When a neutral O vacancy in Ca2 Lu1 O6 Sb1 (space group R-3, #148) (40 atoms per supercell) is calculated with AM05, the computed largest gap near EF is 2.536 eV and the computed energy gap between occupied and unoccupied states is 2.536 eV. We ran PBEsol+D3 on a neutral Te vacancy in Hg1 Mg1 Te2 (space group P-4m2, #115) (32 atoms per supercell) and found that its computed largest gap near EF is 0.971 eV and its computed energy gap between occupied and unoccupied states is 0.971 eV.